First-principles data

| Formula | Case | Method | Remark | Result |
|---|---|---|---|---|
| non-crystalline In2O3 | O atom (bonded to 3 In at 2.08 to 2.20 Å) (the higher in coupling of 2 such), defect-free, quenched sample 1 | HSE06 on r2SCAN geometries | such values missed their lab check; a learned potential made the glass | nuclear quadrupole coupling constant C_Q of ¹⁷O 3.69 MHz |
| amorphous indium gallium zinc oxide with an atomic ratio of In:Ga:Zn = 1:2:1 | O atom (bonded to 2 In and 1 Ga; 3.17 Å from the defect) at an O vacancy (charge 0; the missing O was bonded to 1 In, 2 Ga and 1 Zn; nearest metals Ga at 1.6 Å, In at 1.7 Å, Ga at 2.5 Å, Zn at 2.6 Å and In at 3.8 Å) | HSE06 on r2SCAN geometries | such values missed their lab check; a learned potential made the glass | nuclear quadrupole coupling constant C_Q of ¹⁷O 3.53 MHz |
| amorphous indium gallium zinc oxide with an atomic ratio of In:Ga:Zn = 3:2:1 | O atom (bonded to 2 Ga at 1.81 to 1.83 Å), defect-free, quenched sample 1 | r2SCAN meta-GGA | such values missed their lab check; a learned potential made the glass | nuclear quadrupole coupling constant C_Q of ¹⁷O 4.89 MHz; quadrupolar asymmetry parameter η_Q 0.35 |
| amorphous InGaZnO4 (cooled at 270 K/ps) | O atom (bonded to 2 Ga and 2 Zn; 3.54 Å from the defect) at an O vacancy holding one H (charge -1; as H on metal; the missing O was bonded to 1 In, 1 Ga and 1 Zn; nearest metals Zn at 1.6 Å, In at 2.0 Å, Ga at 2.5 Å, Zn at 3.1 Å and Zn at 3.5 Å) | r2SCAN meta-GGA | such values missed their lab check; a learned potential made the glass; it may ionize in a larger cell; metals trap two of the electrons, and in HSE06 such forms are almost never as stable as charge +1; includes a lasting rearrangement of the glass | nuclear quadrupole coupling constant C_Q of ¹⁷O -2.47 MHz; quadrupolar asymmetry parameter η_Q 0.86 |
| a-In-Ga-O (cation ratio In:Ga = 1:2) | O atom (bonded to 1 In and 2 Ga; 2.86 Å from the defect) at interstitial H (charge +1; as a hydroxyl; nearest metals Ga at 2.5 Å, In at 2.6 Å, In at 2.6 Å, In at 2.9 Å and In at 2.9 Å) | r2SCAN meta-GGA | such values missed their lab check; a learned potential made the glass; includes a lasting rearrangement of the glass | nuclear quadrupole coupling constant C_Q of ¹⁷O 5.16 MHz; quadrupolar asymmetry parameter η_Q 0.71 |
| a-In-Ga-O (cation ratio In:Ga = 3:1) | O atom (bonded to 3 In; 2.71 Å from the defect) at an O vacancy holding two H (charge 0; as two H on metals; the missing O was bonded to 1 In and 2 Ga; nearest metals Ga at 1.9 Å, Ga at 2.0 Å, In at 2.3 Å, In at 3.2 Å and Ga at 3.2 Å) | LAK on r2SCAN geometries | such values missed their lab check; a learned potential made the glass | nuclear quadrupole coupling constant C_Q of ¹⁷O 5.22 MHz |
| a-In-Ga-O (cation ratio In:Ga = 1:1) | O atom (bonded to 3 In and 1 Ga; 3.90 Å from the defect) at interstitial H (charge -1; as a hydroxyl; nearest metals Ga at 2.4 Å, Ga at 2.5 Å, In at 2.7 Å, In at 2.7 Å and Ga at 2.7 Å) | r2SCAN meta-GGA | such values missed their lab check; a learned potential made the glass; metals trap two of the electrons, and in HSE06 such forms are almost never as stable as charge +1; includes a lasting rearrangement of the glass | nuclear quadrupole coupling constant C_Q of ¹⁷O 2.18 MHz; quadrupolar asymmetry parameter η_Q 0.83 |
| amorphous indium gallium zinc oxide with an atomic ratio of In:Ga:Zn = 1:3:2 | O atom (bonded to 3 Ga and 1 Zn; 2.67 Å from the defect) at interstitial H (charge +1; as a hydroxyl; nearest metals Ga at 2.5 Å, In at 2.6 Å, Zn at 2.7 Å, Ga at 2.9 Å and Ga at 3.3 Å) | HSE06 on r2SCAN geometries | such values missed their lab check; a learned potential made the glass | nuclear quadrupole coupling constant C_Q of ¹⁷O -2.51 MHz |
| amorphous indium gallium zinc oxide with an atomic ratio of In:Ga:Zn = 1:1:2 | O atom (bonded to 1 In, 1 Ga and 1 Zn; 2.82 Å from the defect) at an O vacancy holding two H (charge 0; as two H on metals; the missing O was bonded to 2 In and 2 Zn; nearest metals Zn at 1.8 Å, In at 2.2 Å, In at 2.4 Å, Zn at 3.0 Å and Ga at 3.4 Å) | HSE06 on r2SCAN geometries | such values missed their lab check; a learned potential made the glass | nuclear quadrupole coupling constant C_Q of ¹⁷O 3.18 MHz |
| amorphous In-Zn oxide (In:Zn = 1:3) | O atom (bonded to 2 In and 1 Zn; 3.09 Å from the defect) at an O vacancy holding one H (charge -1; as H on metal; the missing O was bonded to 4 Zn; nearest metals Zn at 1.3 Å, Zn at 1.7 Å, Zn at 1.7 Å, Zn at 2.8 Å and In at 3.3 Å) | r2SCAN meta-GGA | such values missed their lab check; a learned potential made the glass; it may ionize in a larger cell; metals trap two of the electrons, and in HSE06 such forms are almost never as stable as charge +1; includes a lasting rearrangement of the glass | nuclear quadrupole coupling constant C_Q of ¹⁷O 3.94 MHz; quadrupolar asymmetry parameter η_Q 0.41 |
| amorphous In-Ga oxide (In:Ga = 2:1) | O atom (bonded to 3 In and 1 Ga at 1.82 to 2.46 Å), defect-free, quenched sample 1 | r2SCAN with semicore states | such values missed their lab check; a learned potential made the glass | nuclear quadrupole coupling constant C_Q of ¹⁷O 2.91 MHz |
| a-In-Zn-O (cation ratio In:Zn = 1:2) | O atom (bonded to 4 In; 2.70 Å from the defect) at an O vacancy (charge 0; the missing O was bonded to 1 In and 3 Zn; nearest metals In at 1.3 Å, Zn at 1.7 Å, Zn at 2.4 Å, Zn at 2.6 Å and Zn at 3.5 Å) | LAK on r2SCAN geometries | such values missed their lab check; a learned potential made the glass | nuclear quadrupole coupling constant C_Q of ¹⁷O -2.10 MHz |
| amorphous indium gallium zinc oxide with an atomic ratio of In:Ga:Zn = 5:1:6 | O atom (bonded to 2 In and 1 Zn at 1.89 to 2.11 Å), defect-free, quenched sample 1 | r2SCAN meta-GGA | such values missed their lab check; a learned potential made the glass | nuclear quadrupole coupling constant C_Q of ¹⁷O 4.45 MHz; quadrupolar asymmetry parameter η_Q 0.61 |
| amorphous indium gallium zinc oxide with an atomic ratio of In:Ga:Zn = 1:1:4 | O atom (neighbours Ga at 1.87 Å (which has 4 O), Zn at 1.95 Å (4 O), Zn at 2.03 Å (5 O), Zn at 2.20 Å (5 O); 3.74 Å from the defect) at an O vacancy (charge +2; the missing O was bonded to 1 In, 1 Ga and 1 Zn; nearest metals Ga at 1.9 Å, In at 2.1 Å, Zn at 2.3 Å, Zn at 3.2 Å and Zn at 3.3 Å) | LAK on r2SCAN geometries | such values missed their lab check; a learned potential made the glass; includes a lasting rearrangement of the glass | nuclear quadrupole coupling constant C_Q of ¹⁷O 0.94 MHz; quadrupolar asymmetry parameter η_Q 0.64 |
| amorphous indium gallium zinc oxide with an atomic ratio of In:Ga:Zn = 1:3:6 | O atom (bonded to 1 Ga and 2 Zn at 1.86 to 1.96 Å), defect-free, quenched sample 4 | LAK on r2SCAN geometries | such values missed their lab check; a learned potential made the glass | nuclear quadrupole coupling constant C_Q of ¹⁷O 3.88 MHz |
| amorphous indium gallium zinc oxide with an atomic ratio of In:Ga:Zn = 3:1:2 | O atom (bonded to 2 In and 1 Ga; 3.12 Å from the defect) at an O vacancy holding one H (charge -1; as H on metal; the missing O was bonded to 3 In; nearest metals In at 1.5 Å, In at 2.2 Å, Ga at 2.5 Å, In at 2.7 Å and In at 3.5 Å) | LAK on r2SCAN geometries | such values missed their lab check; a learned potential made the glass; it may ionize in a larger cell; metals trap two of the electrons, and in HSE06 such forms are almost never as stable as charge +1; includes a lasting rearrangement of the glass | nuclear quadrupole coupling constant C_Q of ¹⁷O 5.46 MHz |